Au5In3 [Cmcm]
functional: vdW-DF-cx
density of states within about 0.4 eV of the Fermi level: 0.324 states/eV per atom

HfZrNb2N4 [P-6m2]
functional: MGGAC
density of states within about 0.4 eV of the Fermi level: 0.363 states/eV per atom

Nb5Ga2Sb [I4/mcm], neutral Sb vacancy, 32-atom cell
functional: r²SCAN
density of states within about 0.4 eV of the Fermi level: 0.547 states/eV per atom

Rh2InSi [P4/mmm]
functional: OFR2
density of states within about 0.4 eV of the Fermi level: 0.324 states/eV per atom

Ti4Nb2Ni9 [Cm]
functional: GGA-PBEsol
density of states within about 0.4 eV of the Fermi level: 0.919 states/eV per atom
energy of mixing from Ti2Ni3 and Nb2Ni3 in the C2/m structure: 2.110 meV/atom

PdGa4Al [I4/mcm], neutral Ga_Al, supercell of 24 atoms
functional: r²SCAN
remark: doubtful
density of states within about 0.4 eV of the Fermi level: 0.243 states/eV per atom

SrZn2Al5 [Immm], Ga substituting for Al (7-fold site), 1 in 20
functional: r2SCAN+D4+SOC
density of states within about 0.4 eV of the Fermi level: 0.247 states/eV per atom

MgLaPt [P31m], neutral N_i, supercell of 27 atoms
functional: r²SCAN
density of states within about 0.4 eV of the Fermi level: 0.620 states/eV per atom

Ca2Cu3Ge [P63/mmc], Ga_Ge, on 1 of 6 sublattice sites
functional: HSE
density of states within about 0.4 eV of the Fermi level: 0.322 states/eV per atom

WSnTe4 [P1]
functional: optB88-vdW
density of states within about 0.4 eV of the Fermi level: 0.600 states/eV per atom

La5Rh2Au [Fmmm]
functional: r2SCAN+D3(BJ)
density of states within about 0.4 eV of the Fermi level: 1.024 states/eV per atom

CrTaC2 [R-3m]
functional: GGA-PBEsol
density of states within about 0.4 eV of the Fermi level: 0.571 states/eV per atom
spin polarisation near the Fermi level: 36.17 %
largest spin moment on one atom: 1.514 μB